{"compound": "Cu", "space_group": "Fm-3m", "system": "substitutional Zr-Cl pair (both on Cu sites), periodic simulation cell of 108 sites", "method": "r2SCAN meta-GGA", "remark": "this method missed its lab check on indium's pairs in Cu and Ag", "binding energy Eb in the most energetically favorable arrangement identified (positive values indicate attraction) [eV]": 0.348}